Calculated properties

PrYTe2 (space group R-3m)
functional: r²SCAN+rVV10, for the best-conducting or the mean polarisation
remark: above a zero of ε1 at 2.24 eV that is too damped to count
lowest plasmon energy (best-conducting or mean polarization): 15.60 eV

ZnAl2 (space group P4/nmm)
functional: r²SCAN+rVV10, for the best-conducting or the mean polarisation
lowest plasmon energy (best-conducting or mean polarization): 15.29 eV

LaNb3O8 (space group Pmma), wavelength: 633, thickness: 10
functional: r²SCAN, for the best-conducting or the mean polarisation
lowest plasmon energy (best-conducting or mean polarization): 1.87 eV

W3O7N (space group Amm2)
functional: r²SCAN, for the best-conducting or the mean polarisation
lowest plasmon energy (best-conducting or mean polarization): 1.76 eV

Sc3Zr3TaN8 (space group P2/m)
functional: r²SCAN, for the best-conducting or the mean polarisation
lowest plasmon energy (best-conducting or mean polarization): 1.68 eV

Hf16N15 (space group Im-3m)
functional: r²SCAN, for the best-conducting or the mean polarisation
remark: above a zero of ε1 at 3.65 eV that is too damped to count
lowest plasmon energy (best-conducting or mean polarization): 19.06 eV

Cu3Ge15O26 (space group P1)
functional: r²SCAN, for the best-conducting or the mean polarisation
remark: above a zero of ε1 at 0.32 eV that is too damped to count
lowest plasmon energy (best-conducting or mean polarization): 22.35 eV

TiW3 (space group Fm-3m)
functional: r²SCAN, for the best-conducting or the mean polarisation
remark: above a zero of ε1 at 1.90 eV that is too damped to count
lowest plasmon energy (best-conducting or mean polarization): 15.47 eV

LiGa2Al (space group P4/mmm)
functional: r²SCAN, for the best-conducting or the mean polarisation
lowest plasmon energy (best-conducting or mean polarization): 14.21 eV

Ba3FeMoTcO9 (space group P4mm), wavelength: 555, thickness: 200
functional: r²SCAN, for the best-conducting or the mean polarisation
lowest plasmon energy (best-conducting or mean polarization): 0.85 eV

Na2PtIn (space group P63/mmc)
functional: r²SCAN, for the best-conducting or the mean polarisation
lowest plasmon energy (best-conducting or mean polarization): 6.89 eV

CaLaIn6 (space group Fm-3m)
functional: r²SCAN, for the best-conducting or the mean polarisation
lowest plasmon energy (best-conducting or mean polarization): 11.63 eV

Sc2HfS4 (space group C2/m)
functional: r²SCAN, for the best-conducting or the mean polarisation
remark: above a zero of ε1 at 1.94 eV that is too damped to count
lowest plasmon energy (best-conducting or mean polarization): 20.08 eV

LiCu2Al4 (space group R-3m)
functional: r²SCAN, for the best-conducting or the mean polarisation
remark: above a zero of ε1 at 1.47 eV that is too damped to count
lowest plasmon energy (best-conducting or mean polarization): 15.83 eV

covellite CuS (space group P63/mmc)
functional: r²SCAN, for the best-conducting or the mean polarisation
lowest plasmon energy (best-conducting or mean polarization): 1.76 eV

Ba3La2Ge2Te4 (space group R3m)
functional: r²SCAN+rVV10, for the best-conducting or the mean polarisation
remark: above a zero of ε1 at 0.65 eV that is too damped to count
lowest plasmon energy (best-conducting or mean polarization): 10.96 eV

Pd2PtAl6 (space group Immm)
functional: r²SCAN, for the best-conducting or the mean polarisation
lowest plasmon energy (best-conducting or mean polarization): 2.97 eV

Ni3ZnN (space group Pm-3m)
functional: r²SCAN, for the best-conducting or the mean polarisation
remark: above a zero of ε1 at 1.28 eV that is too damped to count
lowest plasmon energy (best-conducting or mean polarization): 13.62 eV

Zr2S (space group P63/mmc)
functional: r²SCAN, for the best-conducting or the mean polarisation
remark: above a zero of ε1 at 0.57 eV that is too damped to count
lowest plasmon energy (best-conducting or mean polarization): 6.38 eV

LiPo4Te3 (space group P4/nmm)
functional: r²SCAN, for the best-conducting or the mean polarisation
lowest plasmon energy (best-conducting or mean polarization): 4.86 eV

Na3SnBi2 (space group P4/mmm)
functional: r²SCAN+rVV10, for the best-conducting or the mean polarisation
lowest plasmon energy (best-conducting or mean polarization): 3.62 eV

In2NbS2 (space group P63/mmc)
functional: r²SCAN, for the best-conducting or the mean polarisation
lowest plasmon energy (best-conducting or mean polarization): 4.20 eV

K2In2BiAs (space group P4/nmm)
functional: r²SCAN+rVV10, for the best-conducting or the mean polarisation
remark: above a zero of ε1 at 1.20 eV that is too damped to count
lowest plasmon energy (best-conducting or mean polarization): 10.50 eV

ZnSc8Hf6N15 (space group R-3m)
functional: r²SCAN, for the best-conducting or the mean polarisation
lowest plasmon energy (best-conducting or mean polarization): 2.06 eV

BaAg (space group Cmcm)
functional: r²SCAN, for the best-conducting or the mean polarisation
remark: above a zero of ε1 at 4.19 eV that is too damped to count
lowest plasmon energy (best-conducting or mean polarization): 7.46 eV

Li3MgGe5 (space group Amm2)
functional: r²SCAN, for the best-conducting or the mean polarisation
remark: above a zero of ε1 at 4.49 eV that is too damped to count
lowest plasmon energy (best-conducting or mean polarization): 15.78 eV

GaGe2 (space group I41/amd), wavelength: 830, thickness: 10
functional: r²SCAN, for the best-conducting or the mean polarisation
remark: above a zero of ε1 at 2.15 eV that is too damped to count
lowest plasmon energy (best-conducting or mean polarization): 15.33 eV

MgIn (space group I41/a)
functional: r²SCAN, for the best-conducting or the mean polarisation
lowest plasmon energy (best-conducting or mean polarization): 11.47 eV

Ca3Sc4O8 (space group Cmcm)
functional: r²SCAN, for the best-conducting or the mean polarisation
lowest plasmon energy (best-conducting or mean polarization): 2.04 eV

LuTiN2 (space group R-3m)
functional: r²SCAN, for the best-conducting or the mean polarisation
remark: above a zero of ε1 at 1.84 eV that is too damped to count
lowest plasmon energy (best-conducting or mean polarization): 15.07 eV

Ca5Sm2Rh (space group C2/m), wavelength: 633, thickness: 10
functional: PBEsol, for the best-conducting or the mean polarisation
lowest plasmon energy (best-conducting or mean polarization): 9.61 eV

Mg2Ti8N11 (space group P-1)
functional: r²SCAN, for the best-conducting or the mean polarisation
remark: above a zero of ε1 at 1.40 eV that is too damped to count
lowest plasmon energy (best-conducting or mean polarization): 11.73 eV